DFT results

ωB97M-V//r2SCAN+rVV10 predicts that the reaction O-H* + (O)2Hf(NMe2)2* → (O)3Hf(NMe2)* + HNMe2 (later ligand exchange; following O-H* + Hf(NMe2)4 → O-Hf(NMe2)3* + HNMe2 and then O-H* + O-Hf(NMe2)3* → (O)2Hf(NMe2)2* + HNMe2; the grafted Hf is bonded to four O of the surface) on monoclinic HfO2(-111) with hydroxyl coverages of 2.3 OH/nm² (terminal) and 2.3 OH/nm² (bridging) (lateral cell area of 1.31 nm²) (remark: not checked against measurements; may be largely strain) has a desorption energy of the gaseous product of 1.84 eV. r2SCAN on r2SCAN+rVV10 geometries predicts that a surface W atom (bonded to 10 W, and to 2 C of the adsorbate; 0.1 Å above the adsorbate-free surface's top heavy atom; one of 3 alike) beside the adsorbed product of the step aniline → NHPh* + H* (aniline dissociates at a bond to H) on pristine tungsten (110) substrate (at a coverage of 0.88/nm²) (remark: the product may have lower forms) has a Bader charge of W (ground state) of 0.27 e, a Bader charge of W (with the core hole, counting its charge) of -0.33 e and a range of the initial-state W 4f7/2 shifts over the like atoms (highest less lowest) of 0.17 eV.